Zn3CdCl8 [R-3m], sheet, 1 layer by rev-vdW-DF2 -> formation enthalpy -1.17 eV atom⁻¹
In4GaBP3As3 [Cm] by DFT-PBEsol -> formation enthalpy -0.12 eV atom⁻¹
Sn2S3Se [Pmc21] by r2SCAN+rVV10 (remark: doubtful: it includes the strain energy of another functional's geometry) -> formation enthalpy -0.55 eV atom⁻¹
In2AlPAs2 [Cm] by PBE+D3(BJ) (remark: doubtful: it includes the strain energy of another functional's geometry) -> formation enthalpy -0.27 eV atom⁻¹
SnPb2Ge8Si3 [Cm] by DFT (r2SCAN) (remark: doubtful: it includes the strain energy of another functional's geometry) -> formation enthalpy 0.17 eV atom⁻¹
WO2Br2 [Pmma] by rev-vdW-DF2 -> formation enthalpy -1.63 eV atom⁻¹; vs experiment: WO2Br2 (phase not stated): formation enthalpy = -710.4 kJ/mol (single crystal)
TaNbC2 [C2/m] by DFT-PBEsol -> formation enthalpy -0.67 eV atom⁻¹
BiSbTe3 [R3m] by PBE+D3(BJ) -> formation enthalpy -0.18 eV atom⁻¹
Li4CuFeCl8 [C2/m] by DFT (r2SCAN) (remark: doubtful: it includes the strain energy of another functional's geometry) -> formation enthalpy -1.57 eV atom⁻¹
TiSTe [P3m1] by DFT (LDA) (remark: doubtful: it includes the strain energy of another functional's geometry) -> formation enthalpy -1.12 eV atom⁻¹
GaAlAsSb [Pm] by DFT (r2SCAN) (remark: doubtful: it includes the strain energy of another functional's geometry) -> formation enthalpy -0.36 eV atom⁻¹
Hg6ZnSeTe6 [R3m] by DFT-PBE -> formation enthalpy -0.20 eV atom⁻¹
In2GaAl2Sb5 [R3m] by DFT-PBE -> formation enthalpy -0.13 eV atom⁻¹
Hf2SnGeO8 [Immm] by DFT-PBEsol -> formation enthalpy -2.67 eV atom⁻¹
YLuNb2O8 [P1] by DFT-PBEsol (remark: doubtful: it includes the strain energy of another functional's geometry) -> formation enthalpy -3.17 eV atom⁻¹
Sc4InN5 [I4/m] by r2SCAN+rVV10 (remark: doubtful: it includes the strain energy of another functional's geometry) -> formation enthalpy -1.81 eV atom⁻¹